Simulation summary

B33 ZrPd; DFT (r2SCAN) (remark: has imaginary modes; without LO-TO splitting); highest-frequency Γ mode without LO–TO splitting: 184 cm^-1
YAlGeO₅ [#55]; DFT (r2SCAN); wavenumber of the most intense infrared band: 486 cm^-1; infrared intensity I_IR of the strongest IR-active phonon: 1180 km/mol; IR intensity summed over all modes: 6156 km/mol; wavenumber of the highest-lying longitudinal polar phonon: 861 cm^-1
HfTiS₆ (hafnium titanium sulfide) [#6]; r2SCAN and r2SCAN+rVV10 (remark: signs depend on the cell's orientation); r33 (electronic contribution): 3.76 pm/V; r42 (electronic contribution): -1.64 pm/V; r51 (electronic contribution): -1.09 pm/V; r13 (electronic contribution): -0.75 pm/V; r23 (electronic contribution): -0.95 pm/V; r62 (electronic contribution): 0.04 pm/V
Lu3NbO7 [P-1]; DFT (r2SCAN); minimum niobium–oxygen bond distance d_min: 1.95 Å; minimum lutetium–oxygen bond distance d_min: 2.14 Å